1. Rh₂KAs₂ (space group I4/mmm, no. 139): MS0 density of states within about 0.2 eV of the Fermi level 0.274 states/eV per atom
2. La3As2S (space group Immm), (100) surface, 8.5 Å film: r²SCAN+SOC density of states within about 0.2 eV of the Fermi level 0.500 states/eV per atom
3. Zn₂ScBa (space group P4/mmm, no. 123), (110)-oriented surface, 10.0 Å film: optB88-vdW density of states within about 0.2 eV of the Fermi level 0.861 states/eV per atom
4. VBaN₃ (space group Cmcm, no. 63): DFT (PBEsol) density of states within about 0.2 eV of the Fermi level 0.237 states/eV per atom
5. In₂Mg₄N (space group I4₁/amd, no. 141), (110)-oriented surface, 7.7 Å film: DFT (PBEsol) (remark: doubtful) density of states within about 0.2 eV of the Fermi level 0.419 states/eV per atom
6. Ni₄PtCo₂ (space group Imm2, no. 44), (100)-oriented surface, 5.1 Å film: DFT (PBEsol) density of states within about 0.2 eV of the Fermi level 1.504 states/eV per atom, spin polarisation near the Fermi level -76.59 %, largest spin moment on one atom 2.034 μB
7. AlAuMgCa (space group C2/m, no. 12), (001)-oriented surface, 22.7 Å film: PBEsol+D3(BJ) (remark: doubtful) density of states within about 0.2 eV of the Fermi level 0.528 states/eV per atom
8. In₂IrBa (space group Cmcm, no. 63), (001)-oriented surface, 8.1 Å film: DFT (r2SCAN) density of states within about 0.2 eV of the Fermi level 0.643 states/eV per atom
9. Ti₂Zr₂Hf₃N₇ (space group C2/m, no. 12), (001)-oriented surface, 13.9 Å film: r²SCAN+SOC density of states within about 0.2 eV of the Fermi level 0.412 states/eV per atom
10. MgRu2Sn2 (space group P4/mbm), (100) surface, 3.7 Å film: TM (remark: doubtful) density of states within about 0.2 eV of the Fermi level 0.847 states/eV per atom
11. WCo8 (space group I4/mmm), (001) surface, 5.2 Å film: DFT (PBEsol) density of states within about 0.2 eV of the Fermi level 1.586 states/eV per atom, spin polarisation near the Fermi level -72.11 %, largest spin moment on one atom 1.685 μB
12. RuNi8 (space group I4/mmm), (110) surface, 10.5 Å film: DFT (r2SCAN) density of states within about 0.2 eV of the Fermi level 1.032 states/eV per atom, spin polarisation near the Fermi level -58.24 %, largest spin moment on one atom 1.516 μB
13. Ni₅Ir (space group C2/m, no. 12): DFT (PBEsol) density of states within about 0.2 eV of the Fermi level 1.745 states/eV per atom, spin polarisation near the Fermi level -32.04 %, shear modulus (Hill average) 108.8 GPa, Young's modulus (Hill average) 283.9 GPa, largest spin moment on one atom 0.586 μB, Poisson's ratio (Hill average) 0.305
14. Mg3Zr4 (space group I4/mmm), (101) surface, 9.1 Å film: DFT-LDA density of states within about 0.2 eV of the Fermi level 1.101 states/eV per atom
15. Ti2Ni2Zn3 (space group R-3m), (10-11) surface, 10.7 Å film: r²SCAN+rVV10 density of states within about 0.2 eV of the Fermi level 0.571 states/eV per atom
16. AlPt₂Sc₃ (space group Immm, no. 71), (100)-oriented surface, 7.1 Å film: hybrid DFT (HSE06) density of states within about 0.2 eV of the Fermi level 0.482 states/eV per atom
17. SnIr₂LaSb (space group P4/nmm, no. 129): hybrid DFT (HSE06) density of states within about 0.2 eV of the Fermi level 0.373 states/eV per atom
18. Mo₄Sc₃ (space group I4/mmm, no. 139), (001)-oriented surface, 12.6 Å film: DFT (r2SCAN) density of states within about 0.2 eV of the Fermi level 0.871 states/eV per atom
19. CuNi₂Co (space group I4/mmm, no. 139), (100)-oriented surface, 5.2 Å film: PBEsol+SOC density of states within about 0.2 eV of the Fermi level 1.373 states/eV per atom, largest spin moment on one atom 1.910 μB, largest orbital moment on one atom, in size 0.140 μB
20. Ni₃Pt₂Co₂ (space group R-3m, no. 166): r²SCAN+rVV10 density of states within about 0.2 eV of the Fermi level 1.067 states/eV per atom, spin polarisation near the Fermi level -72.21 %, largest spin moment on one atom 2.069 μB
21. AgNiCo₂ (space group I4/mmm, no. 139): DFT (PBEsol) density of states within about 0.2 eV of the Fermi level 1.300 states/eV per atom, mean Fermi velocity 2.577 10⁵ m/s, spin polarisation near the Fermi level -76.61 %, shear modulus (Hill average) 69.72 GPa, Young's modulus (Hill average) 186.6 GPa, elastic constant C11 246.3 GPa
22. Pd₃Co (space group P4/mmm, no. 123): hybrid DFT (HSE06) density of states within about 0.2 eV of the Fermi level 0.302 states/eV per atom, spin polarisation near the Fermi level -19.24 %, largest spin moment on one atom 2.471 μB [observed: Pd3Co (phase not stated): ordered moment 2 μB (for Co, neutron diffraction)]
23. Sn₄Zn₂Sr₃ (space group C2/m, no. 12), (110)-oriented surface, 8.7 Å film: DFT (r2SCAN) density of states within about 0.2 eV of the Fermi level 0.444 states/eV per atom
24. Cu₂AgNi (space group R-3m, no. 166), (11-20)-oriented surface, 6.6 Å film: vdW-DF3-opt2 density of states within about 0.2 eV of the Fermi level 0.668 states/eV per atom
25. Zr₂C (space group R-3m, no. 166), (11-20)-oriented surface, 8.3 Å film: DFT-LDA density of states within about 0.2 eV of the Fermi level 0.882 states/eV per atom
26. Fe5Co3Pt2 (space group P4/mmm): DFT (r2SCAN) density of states within about 0.2 eV of the Fermi level 0.462 states/eV per atom, spin polarisation near the Fermi level -47.68 %, shear modulus (Hill average) 100.5 GPa, Young's modulus (Hill average) 259.6 GPa, elastic constant C11 331.0 GPa, elastic constant C12 114.7 GPa
27. Al₇Mg₂Ca₃, (100)-cut slab, about 14 Å thick (on the ordered crystal's own axes), with Cd for the outermost Al: hybrid DFT (HSE06) (remark: doubtful: a label or description may not fit the structure that was computed) density of states within about 0.2 eV of the Fermi level 0.401 states/eV per atom
28. TaMnRuGa (space group F-43m): DFT (r2SCAN) density of states within about 0.2 eV of the Fermi level 0.700 states/eV per atom, mean Fermi velocity 2.074 10⁵ m/s, spin polarisation near the Fermi level -94.30 %, largest spin moment on one atom 1.253 μB
29. Cu₂Nb (space group I4/mmm, no. 139): DFT (PBEsol) density of states within about 0.2 eV of the Fermi level 0.710 states/eV per atom, mean Fermi velocity 5.691 10⁵ m/s, shear modulus (Hill average) 58.81 GPa, Young's modulus (Hill average) 158.7 GPa, elastic constant C11 231.6 GPa, elastic constant C12 143.9 GPa
30. Sc6FeSe2 (space group P-62m), (10-10) surface, 12.7 Å film: hybrid DFT (HSE06) density of states within about 0.2 eV of the Fermi level 0.501 states/eV per atom
31. CuPd₃Pt₂ (space group P4/mmm, no. 123), (110)-oriented surface, 7.8 Å film: HSEsol density of states within about 0.2 eV of the Fermi level 0.664 states/eV per atom
32. PuCl₃ (space group P6₃/m, no. 176), (0001)-oriented surface, 10.4 Å film: DFT (PBEsol) (remark: doubtful) density of states within about 0.2 eV of the Fermi level 2.248 states/eV per atom, spin polarisation near the Fermi level 100 %